Computed values

Crystal & Space group & Case & Method & Remark & Np↑ − Np↓ in the atom's PAW sphere [electrons] \\
\hline
alpha-quartz silicon(IV) oxide & P3₂21 & Ptᵢ, charge -1, spin 1/2, about C1 symmetry, nucleus: O with 2 Si at 1.62 to 1.63 Å and 1 Pt at 2.34 Å, 2.34 Å from the atom with the most spin & HSE06 hybrid DFT & this charge is never the stable one & 0.014 \\
monoclinic hafnium dioxide & - & Fe_Hf, charge 0, spin 2, about C1 symmetry, nucleus: O with 1 Fe at 1.89 Å and 2 Hf at 2.08 to 2.09 Å, 1.89 Å from the atom with the most spin & HSE06 hybrid DFT & the ground state is unsure & -0.062 \\
α-Al2O3 & R-3c & Cl on O's site next to a vacancy of Al, charge -1, spin 1/2, about C1 symmetry, nucleus: O with 3 Al at 1.88 to 1.95 Å, with the most spin & HSE06 hybrid DFT & - & 0.639 \\